Simulation summary

| crystal | space group | system | observed | theory | remark | surface energy [J/m2] |
|---|---|---|---|---|---|---|
| AuPdSn2 (11-20) | P-3m1, no. 164 | 8.4 Å slab | - | WC | doubtful: it includes the strain energy of another functional's geometry | 0.97 |
| B2C2Y (101) | P4/mbm, no. 127 | 7.3 Å slab | - | DFT (r2SCAN) | doubtful: it includes the strain energy of another functional's geometry | 1.99 |
| ordered In0.5Ga0.5P (11-20) | P3m1, no. 156 | 6.0 Å slab | - | DFT-PBEsol | - | 0.68 |
| Au2Pd (001) | I4/mmm, no. 139 | 6.0 Å slab | - | DFT (r2SCAN) | - | 1.13 |
| ordered Sn0.5Ge0.5 (10-10) | P6_3/mmc, no. 194 | 13.3 Å slab | - | PET-MAD-S 1.6 (machine-learned potential) | - | 0.43 |
| Sr2TiSnO6 | I4/m | (100) surface, 8.4 Å film | - | SevenNet-0+D3(BJ) (machine-learned potential) | - | 1.31 |
| AlAs3Ga2 (010) | Cm, no. 8 | 6.0 Å slab | - | MACE-MPA-0 (machine-learned potential) | - | 0.63 |
| IrPt | Pmmn | (010) surface, 9.6 Å film | - | MACE-MPA-0 (machine-learned potential) | - | 2.41 |
| In3ScTe4 (100) | I-42m, no. 121 | 8.3 Å slab | - | DFT-PBE | doubtful: it includes the strain energy of another functional's geometry | 0.06 |
| CdLi3 (110) | Fm-3m, no. 225 | 9.3 Å slab | - | PBE+D3 | doubtful: it includes the strain energy of another functional's geometry | 0.92 |
| Ti3Te4 | C2/m | (001) surface, 18.6 Å film | - | PET-OMat-S (machine-learned potential) | - | 0.88 |
| MnNiAl2 | P4/mmm | (110) surface, 5.9 Å film | - | DFT (r2SCAN) | doubtful | 1.73 |
| CoNiCdGe | P4mm | (110) surface, 8.0 Å film | - | MACE-MPA-0 (machine-learned potential) | - | 0.96 |
| ordered Mg0.4Zn0.6S (11-20) | R3m, no. 160 | 3.9 Å slab | - | DFT-PBEsol | - | 0.45 |
| AgAsFe (001) | P4/nmm, no. 129 | 6.0 Å slab | - | DFT-PBE | doubtful: it includes the strain energy of another functional's geometry | 0.67 |
| L12 Co3Ta (111) | - | 6.2 Å slab | - | WC | doubtful: it includes the strain energy of another functional's geometry | 3.08 |
| LaNbO8Si2 (100) | I-4m2, no. 119 | 7.0 Å slab | - | SevenNet-l3i5 (machine-learned potential) | - | 0.44 |
| AlMnNiSi (110) | F-43m, no. 216 | 8.0 Å slab | - | DFT (r2SCAN) | doubtful: it includes the strain energy of another functional's geometry | 1.10 |
| monoclinic O2Zr (010) | - | 7.8 Å slab | O2Zr (monoclinic, P21/c): mean surface energy 2.9 J/m² (surface enthalpy, hydrated surface, averaged over facets, calorimetry on nanoparticles) | DFT (LDA) | doubtful: the cell's symmetry or starting geometry may have kept it from a lower structure | 2.80 |
| Fe5Ni | Cmmm | (010) surface, 18.1 Å film | - | DFT (LDA) | doubtful: it includes the strain energy of another functional's geometry | 3.03 |
| CuO (101) | P4_2/mmc, no. 131 | 7.6 Å slab | - | vdW-DF2 | doubtful: it includes the strain energy of another functional's geometry | 0.73 |
| NV2 (110) | I4_1/amd, no. 141 | 4.2 Å slab | - | vdW-DF2 | - | 2.49 |
| Ga2RhRu (110) | Fm-3m, no. 225 | 8.5 Å slab | - | DFT-PBEsol | - | 1.93 |
| As2In3P (110) | C222_1, no. 20 | 5.7 Å slab | - | TPSS | doubtful: it includes the strain energy of another functional's geometry | 0.52 |